First-principles data

r2SCAN run on NiAl on AlN(000-1) finished: interface energy = 2.21 J/m²
r2SCAN with HSE06 band edges run on Hf3Si2/CdTe (001) metal-semiconductor junction (remark: this method failed a lab check: a barrier's change between two contacts on one III–V crystal; this method failed a lab check: a barrier's change between two nitrides or other such compounds on Si or Ge) finished: electron barrier = 0.49 eV, hole barrier = 0.76 eV
r2SCAN+rVV10 run on CsAgO (110)/PtS2 (0001) finished: work of separation = 0.36 J/m², shortest distance across = 3.52 Å, interface dipole = -1.99 eV
HSE06 + SOC run on Ga0.5In0.5P/In0.25Al0.75As0.75P0.25 heterostructure, (001) orientation, at the in-plane lattice constant of GaAs finished: electron barrier from the first layer into the second = 0.006 eV, hole barrier from the first layer into the second = -0.039 eV, calculated first layer's gap = 1.940 eV, calculated second layer's gap = 1.907 eV
dielectric-dependent PBE0 run on amorphous La1O1.09N0.27 on GaN (remark: a learned potential made the glass) finished: calculated insulator gap = 3.207 eV
dielectric-dependent PBE0 run on amorphous Ti0.9Sn0.1O2 on 3C-SiC (remark: a learned potential made the glass; this method failed its lab check) finished: calculated insulator gap = 4.691 eV
r2SCAN+rVV10 run on WSe2 (0001)/monoclinic Al2O3 (100) finished: work of separation = 0.40 J/m², shortest distance across = 3.24 Å, interface dipole = -0.11 eV
r2SCAN+rVV10 run on Pt (111)/Cu2SiS3 (010) finished: shortest distance across = 2.25 Å, interface dipole = 0.84 eV